DFT results

| crystal | case | functional | remark | infrared intensity (per cell, field normal to the surface) [km/mol] |
|---|---|---|---|---|
| OH-terminated α-cristobalite SiO2(101) with 4.9 single Si-OH groups per nm² | band of the O-H stretch of weakly hydrogen-bonded OH bonded to Si (one mode per cell) at the reacting site before the step O-SiH2I* + H2O → O-SiH2(OH)* + HI (earlier: SiH2I2 binds at O-H and loses I as HI), 1.6 nm² cell | rev-vdW-DF2 | not checked against measurements | 150 |